First-principles data

crystal; symmetry; functional; result
Cr1 O8 P2 Y1; No. 164; r²SCAN+U; "electron mass (in the ab plane) 4.9 m_e; electron mass (along c) 41 m_e"
Ge3O4; Pbam; r²SCAN; "electron mass (along c) 0.31 m_e; electron mass (along b) 2.5 m_e; electron mass (along a) 3.1 m_e"
C₁₂H₆N₂O₂S₂; No. 14; r²SCAN+rVV10; "electron mass (along b) 1.0 m_e; electron mass (at 29° from [101]) 19 m_e"
V3P6O20; C2221; r²SCAN+U; electron mass (along a) 26 m_e
lithium chromium fluoride (LiCrF₄); No. 14; r²SCAN+U; "electron mass (along c) 1.9 m_e; electron mass (along b) 2.2 m_e"
B1 Mg2 O5 V1; No. 55; r²SCAN+U; electron mass (along c) 1.9 m_e
thallium uranium oxide (Tl₄UO₅); No. 87; r²SCAN; electron mass (along c) 22 m_e
KAmBr3; Cmcm; r²SCAN+rVV10; "electron mass (along a) 0.27 m_e; electron mass (along b) 0.97 m_e; electron mass (along c) 1.6 m_e"